Calculated properties

formula; symmetry; case; theory; result
BeTe; F-43m; interstitial hydrogen, growth conditions most conducive to defect formation; r²SCAN with HSE06 band edges; "formation energy with Fermi level at valence band top (charge +1) 1.49 eV; formation energy with Fermi level at valence band top (charge -1) 3.36 eV"
HfTa5C4 (001) surface; C2/m; terminated by half a layer of Ta, with Ta and C beneath; r2SCAN; surface energy 3.11 J/m²
Li3AlN2; Ia-3; nitrogen vacancy, Wyck. 8a, frac. coords. 0 0 0; HSE06; "transition level above valence band (+3/+2) 0.27 eV; transition level below conduction band (+3/+2) 3.88 eV; transition level above valence band (+2/+1) 0.95 eV; transition level below conduction band (+2/+1) 3.20 eV; transition level above valence band (+1/0) 4.00 eV; transition level below conduction band (+1/0) 0.15 eV"
wurtzite GaN; -; neutral gallium vacancy, Ga-rich regime; r2SCAN; "unrelaxed formation energy 7.97 eV; change of net moment 3 μB"
Ca2LaCu6 (0001) surface; P6/mmm; Ca2La-terminated, with 6 Cu beneath; r2SCAN; work function 2.77 eV
Sr6CaZr(BO3)6; R-3; nitrogen substituting for oxygen, 18f site at (0.04, 0.16, 0.38), most favorable growth conditions for the defect; r²SCAN with HSE06 band edges; "formation energy with Fermi level at valence band top (charge +1) 1.85 eV; formation energy with Fermi level at valence band top (charge 0) 2.53 eV; formation energy with Fermi level at valence band top (charge -1) 4.79 eV"
Hf2InC MAX phase (0001) surface; P63/mmc; In-terminated, with Hf beneath and, on the other side, Hf-terminated, with C beneath; r2SCAN; "mean surface energy 1.85 J/m²; mean tensile surface stress averaged over directions 2.9 N/m"
YPdIn (11-21) surface; P-62m; PdIn-terminated, with Y beneath; r2SCAN; work function 4.05 eV